- Ti2Rh2Au [P4/mbm]: DFT-r2SCAN principal component of the electric field gradient at the gold site 20.3 ×10²¹ V/m², Au quadrupolar asymmetry parameter ηQ 0.00, magnitude of the Au quadrupole coupling constant 269 MHz, frequency of the uppermost Au NQR line 135 MHz
- Ga8IrZr2 [P4/mmm]: DFT-r2SCAN magnitude of the Ir quadrupole coupling constant 166 MHz, frequency of the uppermost Ir NQR line 83.2 MHz
- GaNbO4 [C2/m], Nb on Ga's site: r2SCAN with HSE06 band edges (remark: further charges may be stable) unpaired electron count at charge -2 2
- AsCrLaO [P4/nmm]: r2SCAN+SOC MAE per unit volume 0.29 MJ/m³
- La2TiO5 [Pnma], La on Ti's site, in the growth that favours it most: r2SCAN with HSE06 band edges formation energy ΔEf with the Fermi level at the center of the bandgap 0.91 eV
- Ca2O7Ta2 [C2/m], nickel replacing tantalum: r2SCAN with HSE06 band edges (remark: further charges may be stable) E(+2/+1) - E_VBM 1.18 eV
- Co3Ir2Ni4 [C2/m]: r2SCAN+SOC orbital moment per Ir atom (M ∥ a) 0.136 μ_B, m_orb(Ir) for M ∥ [0.32 0 1] 0.135 μ_B
- I-42d CdSnP2(101) on I-42d ZnGeAs2(101), fit 3: r2SCAN+rVV10 interfacial dipole -0.49 eV
- Zr5Pt3 [P63/mcm]: DFT-r2SCAN principal component of the electric field gradient at the platinum site 10.8 ×10²¹ V/m², Pt quadrupolar asymmetry parameter ηQ 0.45
- GaMn4Ta3 [P4/mmm]: r2SCAN+SOC MAE per unit volume -4.53 MJ/m³, MAE -1.6 meV per magnetic atom
- CuAl(11-2) (C2/m)/LaAsTe(101) (Pnma) interface: r2SCAN+rVV10 with HSE06 band edges (remark: this method failed a lab check: a barrier's change between two metals on one substrate) p-SBH 0.32 eV
- PtTi5Zn4 [P4/mmm]: DFT-r2SCAN principal component of the electric field gradient at the platinum site -20.9 ×10²¹ V/m², Pt quadrupolar asymmetry parameter ηQ 0.23
- Ge2Pd8Pt [C2/m]: DFT-r2SCAN principal component of the electric field gradient at the platinum site -3.29 ×10²¹ V/m², Pt quadrupolar asymmetry parameter ηQ 0.38
- LaMgO6SrTa [Pc], cobalt replacing magnesium, in the growth that favours it most: r2SCAN with HSE06 band edges (remark: further charges may be stable) formation energy ΔEf with the Fermi level at the center of the bandgap 0.20 eV
- LaOsSi3 [I4mm]: DFT-r2SCAN magnitude of the Os quadrupole coupling constant 130 MHz, frequency of the uppermost Os NQR line 65.1 MHz
- Mg2Sr3 [R-3c]: DFT-r2SCAN magnitude of the Mg quadrupole coupling constant 0.864 MHz, frequency of the uppermost Mg NQR line 0.255 MHz